{"compound": "Ni5PdCu2", "space_group": "I4/mmm", "method": "DFT-LDA", "remark": "doubtful: it includes the strain energy of another functional's geometry", "E_form [eV per atom]": 0.06}